Simulation summary

## FeZn2(0 0 1) slab (I4_1/amd, no. 141), slab thickness = 21.8 Å
HSE results
DOS near EF (about ±0.2 eV): 0.207 states/eV per atom
spin polarisation near the Fermi level: 3.24 %
largest atomic spin magnetic moment: 3.030 μ_B

## Ru3Ir(11-20) slab (P-6m2, no. 187), slab thickness = 5.4 Å
GGA-PBEsol results
DOS near EF (about ±0.2 eV): 1.455 states/eV per atom

## RuNi2Cu2 (R-3m)
optB86b-vdW results
DOS near EF (about ±0.2 eV): 0.859 states/eV per atom

## LaZrPd2(1 1 0) slab (P4/mmm, no. 123), slab thickness = 7.1 Å
AM05 results
remark: doubtful
DOS near EF (about ±0.2 eV): 0.850 states/eV per atom

## FeGe2 (iron digermanide), (100)-oriented film, thickness of about 9 Å, with substitution of the outermost Ge by Pb
GGA-PBEsol results
DOS near EF (about ±0.2 eV): 0.722 states/eV per atom
spin polarisation near the Fermi level: -27.87 %
largest atomic spin magnetic moment: 1.513 μ_B

## Nb2Ni7(0 0 1) slab (C2/m, no. 12), slab thickness = 11.7 Å
rMS-RPBEl results
DOS near EF (about ±0.2 eV): 0.899 states/eV per atom

## Ba2Au(1 0 0) slab (I4/mcm, no. 140), slab thickness = 7.8 Å
r²SCAN results
DOS near EF (about ±0.2 eV): 0.790 states/eV per atom

## ZrCuGa(1 0 0) slab (Pnma, no. 62), slab thickness = 6.5 Å
LDA results
DOS near EF (about ±0.2 eV): 1.081 states/eV per atom

## GaGe2Bi(1 1 0) slab (I-42d, no. 122), slab thickness = 4.2 Å
HSEsol results
DOS near EF (about ±0.2 eV): 0.219 states/eV per atom

## TaPt2Si3, (010)-oriented film, roughly 9 angstroms thick, using the ordered phase's crystallographic axes, outermost tantalum atoms replaced by vanadium
GGA-PBEsol results
DOS near EF (about ±0.2 eV): 0.527 states/eV per atom

## Sc4Cu2ZnAl(11-20) slab (R-3m, no. 166), slab thickness = 4.6 Å
r²SCAN results
DOS near EF (about ±0.2 eV): 0.934 states/eV per atom

## Zr2Co2Au(1 0 0) slab (P4/mbm, no. 127), slab thickness = 10.4 Å
HSE results
DOS near EF (about ±0.2 eV): 0.802 states/eV per atom

## NbPd4 (I4/m), (100) surface, 12.5 Å film
WC results
DOS near EF (about ±0.2 eV): 0.643 states/eV per atom

## BaPtAuBi2, (100) film, about 10 Å thick (on the ordered crystal's own axes), with Sb for the outermost Bi
GGA-PBEsol results
DOS near EF (about ±0.2 eV): 0.412 states/eV per atom

## VAl12(0 0 1) slab (Im-3, no. 204), slab thickness = 3.8 Å
HSE results
DOS near EF (about ±0.2 eV): 0.246 states/eV per atom
largest atomic spin magnetic moment: 2.613 μ_B

## Ir3RhIn4(1 0 0) slab (I4/mmm, no. 139), slab thickness = 11.4 Å
r²SCAN results
DOS near EF (about ±0.2 eV): 0.414 states/eV per atom